Simulation summary

At the r2SCAN+rVV10 level, acetone adsorbed on non-crystalline Al2O3 with 7.2 surface OH groups per square nanometer (1.11 nm² supercell) (remark: includes a surface proton's move; one patch of a glass that a learned potential made; the slab has a lower form) shows a closest O···Al contact, O of the molecule to Al of the surface of 1.95 Å and a net charge of the adsorbed molecule by Bader charge analysis of -0.02 e.